DFT results

monoclinic Mg$_3$SeS$_2$ [Cc] (600 K) was studied in r2SCAN meta-GGA, where its phonon frequency at which cumulative κ$_{lat}$ reaches 50% of the total equals 54 1/cm and its phonon frequency at which cumulative κ$_{lat}$ reaches 90% of the total equals 146 1/cm. Within r2SCAN meta-GGA, trigonal Ba$_3$MgSb$_2$O$_9$ [P$\bar{3}$m1] (600 K) is found to have a phonon frequency at which cumulative κ$_{lat}$ reaches 50% of the total of 61 1/cm and a phonon frequency at which cumulative κ$_{lat}$ reaches 90% of the total of 208 1/cm. 2H-tungsten disulfide (600 K) was studied in r2SCAN+rVV10, where its phonon frequency at which cumulative κ$_{lat}$ reaches 50% of the total equals 107 1/cm and its phonon frequency at which cumulative κ$_{lat}$ reaches 90% of the total equals 147 1/cm. Within r2SCAN+rVV10, monoclinic CrGeS$_3$ [P2$_1$/m] (300 K) is found to have a phonon frequency at which cumulative κ$_{lat}$ reaches 50% of the total of 71 1/cm and a phonon frequency at which cumulative κ$_{lat}$ reaches 90% of the total of 151 1/cm. triclinic zirconium tetrafluoride [P$\bar{1}$] (300 K) was studied in r2SCAN meta-GGA, where its phonon frequency at which cumulative κ$_{lat}$ reaches 50% of the total equals 65 1/cm and its phonon frequency at which cumulative κ$_{lat}$ reaches 90% of the total equals 256 1/cm. Within r2SCAN meta-GGA, Ca2MgMnSe4 [P2/m] (at 300 K) is found to have a phonon frequency at which cumulative κ$_{lat}$ reaches 50% of the total of 67 1/cm and a phonon frequency at which cumulative κ$_{lat}$ reaches 90% of the total of 148 1/cm. monoclinic calcium manganese tantalum oxide (Ca$_2$MnTaO$_6$) [P2$_1$/m] (300 K) was studied in r2SCAN+U, where its phonon frequency at which cumulative κ$_{lat}$ reaches 50% of the total equals 75 1/cm and its phonon frequency at which cumulative κ$_{lat}$ reaches 90% of the total equals 286 1/cm. CoTiF6 [R-3] (at 300 K) was studied in r2SCAN+U, where its phonon frequency at which cumulative κ$_{lat}$ reaches 50% of the total equals 68 1/cm and its phonon frequency at which cumulative κ$_{lat}$ reaches 90% of the total equals 280 1/cm.